Simulation summary

Crystal	Symmetry	Case	Theory	Remark	Result
Ti2N	P42/mnm	Br trapped at a vacancy of Ti, Br next to 4 N and 5 Ti	r2SCAN	not checked against measurements	E_b of interstitial Br to the vacancy (no ZPE, E_b > 0 for attraction) 3.53 eV; E_b of interstitial Br to the vacancy (with ZPE, E_b > 0 for attraction) 3.53 eV
Ni2Al3	P-3m1	Br trapped at a vacancy of Ni, Br next to 7 Al	RPBE on rescaled r2SCAN geometries	not checked against measurements; the lowest interstitial has a host atom off its site, which may take a high barrier to reach	E_b of interstitial Br to the vacancy (no ZPE, E_b > 0 for attraction) 1.31 eV; vacancy trap binding energy for the bromine interstitial (attraction positive, r2SCAN ZPVE included) 1.31 eV